- ScBi2FeO6 [R3, no. 146], shear strain of +2.25% between the [11-20] and [0001] directions: PBEsol0 (remark: not the ground state) max. atomic spin moment m_s 3.972 μB
- MnPTe3 [C2, no. 5]: DFT (LDA) max. atomic spin moment m_s 2.396 μB
- MgCr2Se4 [Fd-3m]: DFT-PBE max. atomic spin moment m_s 2.814 μB
- EuZn2Ge2 [P4/nmm, no. 129]: DFT-PBE max. atomic spin moment m_s 6.556 μB